La2AuScTe5 [Cmc21], Te monovacancy, 4a site, fractional coordinates 0, 0.04, 0.62, growth limit where the defect forms most readily by r²SCAN+rVV10 with HSE06 band edges => formation energy with the Fermi level at midgap 0.97 eV
Ba2Cu2ThS5(001) [C2/m], terminated by a half layer of S, with BaS beneath by r2SCAN => outward displacement of the outermost S atoms relative to the slab centre -0.07 Å
DyB2C2 [P4/mbm], (101) surface, ending in Dy over BC by r2SCAN => E_vac − EF 2.6 eV
C40 vanadium disilicide(10-10) [P6422], V-terminated, with 2 Si beneath and, on the other side, terminated by 2 Si, with Si beneath by r2SCAN => mean surface energy γ 2.36 J/m2, mean direction-averaged surface stress (tensile positive) 1.4 N/m
β-ReCl4 [P2/c], (010) surface, ending in 2 Cl over 2 Cl, from the bulk band edges by r²SCAN+rVV10 => electron affinity 5.4 eV
Al11O15N [P1], N monovacancy, under the most favorable growth conditions for the defect by r²SCAN with HSE06 band edges (remark: further charges may be stable) => formation energy with the Fermi level at midgap 0.86 eV
Y2OS2 [P21/c], interstitial H, in the growth that favours it most by r²SCAN with HSE06 band edges => ΔEf(q = +1) with the Fermi energy at the VBM -0.05 eV, ΔEf(q = 0) with the Fermi energy at the VBM 2.70 eV, ΔEf(q = -1) with the Fermi energy at the VBM 3.90 eV
Cd2ZnSe2S [Cmc21], S vacancy by r²SCAN+rVV10 with HSE06 band edges (remark: further charges may be stable) => (2+/0) level relative to the valence band maximum 0.82 eV, (2+/0) level's depth below the conduction band minimum 1.20 eV
Ba2SrRuO6(101) [I4/m], O-terminated, with Ba, O and O beneath by r2SCAN => E_vac − EF 4.1 eV
TaRuAs [F-43m], As monovacancy by DD-RSH-CAM => (1+/0) level relative to the valence band maximum 0.63 eV, (1+/0) level's depth below the conduction band minimum 0.49 eV, (0/1−) level relative to the valence band maximum 0.74 eV, (0/1−) level's depth below the conduction band minimum 0.38 eV, (1−/2−) level relative to the valence band maximum 0.94 eV, (1−/2−) level's depth below the conduction band minimum 0.17 eV
monoclinic potassium hexachlorostannate(IV), (011) facet, KCl-terminated, with 4 Cl beneath, from the bulk band edges by HSE06 => electron affinity 3.9 eV
cadmium sulphide [P63mc], Cd-site In, 2b site (1/3, 2/3, 0.17) by r²SCAN+rVV10 with HSE06 band edges => (1+/0) level relative to the valence band maximum 2.14 eV, (1+/0) level's depth below the conduction band minimum 0.03 eV
aluminium tantalate [C2/m], Al-site Mg, under the most favorable growth conditions for the defect by r²SCAN with HSE06 band edges => formation energy with the Fermi level at midgap 0.57 eV
antifluorite Mg2Ge [Fm-3m], interstitial Ge, in the growth that favours it most by r²SCAN with HSE06 band edges (remark: further charges may be stable) => formation energy with the Fermi level at midgap 1.99 eV
tetrafluorophosphorane [P21/c], neutral F monovacancy, 4e site (0.06, 0.64, 0.92), under F-rich conditions by r²SCAN+rVV10 => formation energy E_f 5.0 eV
cubic hafnium tungstate(110), terminated by O (out of Hf2W2O5), with O, W, O, O, 2 O, O, Hf2W2O4 (out of Hf2W2O5) and O beneath, from the bulk band edges by HSE06 => VBM depth below vacuum 10.0 eV
corundum aluminum oxide, diffusion of interstitial Cl, singly positive by HSE06 (remark: this method missed its lab check) => migration barrier in all three dimensions 1.69 eV
Ag2CdSnSe2S2 [Fmm2], interstitial H, under the most favorable growth conditions for the defect by r²SCAN+rVV10 with HSE06 band edges => formation energy with the Fermi level at midgap 1.13 eV
In0.378Ga0.622As [F-43m], random alloy by r²SCAN+rVV10 => mean nearest-neighbour In–As distance 2.61 Å, mean nearest-neighbour Ga–As distance 2.46 Å
PrAs [Fm-3m], (110) surface, ending in PrAs over PrAs by r²SCAN+rVV10 => E_vac − EF 3.7 eV
TiTa3Nb(510) [C2/m], TiTa3Nb-terminated, with TiTa3Nb beneath by r2SCAN => E_vac − EF 4.6 eV
Cs2GeSe3 [C2/m] by r²SCAN+rVV10 => formation enthalpy -1.1 eV per atom
Mg3MoN4 [Pmn21], Mo monovacancy by r²SCAN with HSE06 band edges (remark: further charges may be stable) => number of singly occupied orbitals in the +3 charge state 1, number of singly occupied orbitals in the +2 charge state 0.00, number of singly occupied orbitals in the +1 charge state 1, number of singly occupied orbitals in the 0 charge state 0.00, number of singly occupied orbitals in the -1 charge state 1, number of singly occupied orbitals in the -2 charge state 0.00
Ag5(PO4)Se [P4/nmm], Se on O's site, in the growth that favours it most by r²SCAN with HSE06 band edges => formation energy with the Fermi level at midgap 1.69 eV
BaAl2Te4 [P4/nbm], F on Te's site by r²SCAN+rVV10 with HSE06 band edges => zero-phonon line for hole capture in charge state 0 1.80 eV, Franck–Condon shift for hole capture at charge 0 0.97 eV, ⟨ħω⟩ (h⁺ capture, initial q = 0) 19 meV, lower bound on the HR factor for hole capture at charge 0 51.4, classical activation energy for non-radiative capture of a hole by the defect with charge 0 0.18 eV, free-to-bound emission peak (radiative hole capture, initial q = 0) 0.84 eV
zinc orthoarsenate [P21/c], native Zn interstitial by r²SCAN with HSE06 band edges => number of singly occupied orbitals in the +2 charge state 0.00, number of singly occupied orbitals in the +1 charge state 1, number of singly occupied orbitals in the 0 charge state 0.00
LiHo3Ge2O8F2 [C2/c], O monovacancy, 8f site, fractional coordinates 0.23, 0.41, 0.67 by DD-RSH-CAM (remark: further charges may be stable; 4f levels left out) => (2+/0) level relative to the valence band maximum 4.34 eV, (2+/0) level's depth below the conduction band minimum 3.75 eV
Cu4NiSi2S7(102) [P1], terminated by 1.5 Cu (out of Cu4NiSi2), with 7 S beneath by r2SCAN => E_vac − EF 5.4 eV
SrAlB3O7(010) [Cmme], SrO-terminated, with B beneath, from the bulk band edges by r2SCAN => electron affinity -1.4 eV
MgMn2O8 [P-3m1] by r²SCAN+rVV10 => layer strain upon isolation from the bulk -1.5 %, basal spacing of the crystal 5.32 Å, minimum interatomic separation between neighbouring layers 2.94 Å
BaNiO2(010) [Cmcm], Ba-terminated, with 2 O beneath, from the bulk band edges by r²SCAN+U => electron affinity 0.6 eV
BaSiB2Se6 [P1], neutral B monovacancy, 1a position, fractional coordinates 0.61, 0.47, 0.2, boron-rich environment by r2SCAN => formation energy E_f 1.9 eV